PbSb2O6-type strontium metaantimonate (P-31m), biaxially strained by -3.6% in the (0001) plane by PET-OMat-S (machine-learned potential) => strain energy Es 34.55 meV atom⁻¹, direction-averaged in-plane stress σip (positive for tension) -10.53 GPa
wurtzite gallium mononitride, biaxially strained by +2.4% in the (0001) plane by DFT-PBE => strain energy Es 15.74 meV atom⁻¹, direction-averaged in-plane stress σip (positive for tension) 8.675 GPa
In2AsSb (R3m), +2% uniaxial strain parallel to [1-100] by DFT-PBE => strain energy Es 2.003 meV atom⁻¹, uniaxial stress σ (positive in tension) 1.046 GPa
TaNbO5 (P21/m), biaxially strained by -3% in the (001) plane by DFT-PBEsol => strain energy Es 30.49 meV atom⁻¹, direction-averaged in-plane stress σip (positive for tension) -12.35 GPa
BaSnGe3O9 (P-6c2), biaxially strained by +2.4% in the (10-10) plane by rigid-ion Morse (force field) => strain energy Es 10.34 meV atom⁻¹, direction-averaged in-plane stress σip (positive for tension) 4.238 GPa
18H-carborundum, +2% biaxial (11-20) strain at constant perpendicular cell length by DFT-PBEsol => strain energy Es 14.28 meV atom⁻¹, direction-averaged in-plane stress σip (positive for tension) 10.71 GPa
Hf3ZrO8 (I-42m), +2% uniaxial strain parallel to [001] by PET-MAD-S 1.6 (machine-learned potential) => strain energy Es 4.045 meV atom⁻¹, uniaxial stress σ (positive in tension) 5.552 GPa
MnFePtNi5 (Immm), -1% uniaxial strain parallel to [001] by SevenNet-0 (machine-learned potential) => strain energy Es 0.429 meV atom⁻¹, uniaxial stress σ (positive in tension) -1.091 GPa
InGa3Se3S (P3m1), +2% biaxial strain in the (0001) plane, other dimensions held by PET-OMAD-S+D3(BJ) (machine-learned potential) => strain energy Es 6.779 meV atom⁻¹, direction-averaged in-plane stress σip (positive for tension) 2.248 GPa
LaBiAl2O6 (R32), biaxially strained by +1% in the (0001) plane by DFT (r2SCAN) => strain energy Es 3.050 meV atom⁻¹, direction-averaged in-plane stress σip (positive for tension) 4.441 GPa
tetragonal perovskite lead(II) titanate, biaxially strained by -3.6% in the (110) plane by PET-MAD-S 1.6 (machine-learned potential) (remark: doubtful: it relaxed to a cell whose proportions differ from the given one's by over 8%) => strain energy Es 20.73 meV atom⁻¹, direction-averaged in-plane stress σip (positive for tension) -7.508 GPa
KLaTi2O6 (I-42m), biaxially strained by -1.5% in the (001) plane by PET-OMat-S (machine-learned potential) => strain energy Es 5.266 meV atom⁻¹, direction-averaged in-plane stress σip (positive for tension) -4.712 GPa
Hf2SnSiO8 (P-1), +1% biaxial (010) strain at constant perpendicular cell length by PET-OMat-S+D3(BJ) (machine-learned potential) => strain energy Es 3.378 meV atom⁻¹, direction-averaged in-plane stress σip (positive for tension) 4.671 GPa
WMoTe4 (P-6m2), biaxially strained by +2% in the (0001) plane by optB88-vdW => strain energy Es 9.288 meV atom⁻¹, direction-averaged in-plane stress σip (positive for tension) 2.709 GPa
InAlSb2 (Pmn21), biaxially strained by -0.75% in the (100) plane by DFT-PBE => strain energy Es 0.996 meV atom⁻¹, direction-averaged in-plane stress σip (positive for tension) -0.644 GPa
ZrTiO4 (Cmmm), +1.5% uniaxial strain along [001] by DFT (LDA) => strain energy Es 2.812 meV atom⁻¹, uniaxial stress σ (positive in tension) 5.308 GPa